Calculated properties

r2SCAN+rVV10 gives In₆CdCl₈ [R3̄, #148] an E_f of -1.06 eV per atom.

r2SCAN+rVV10 predicts that CrSbS₄ [C2/m, #12] has a conduction-band effective mass of 1.50 m0.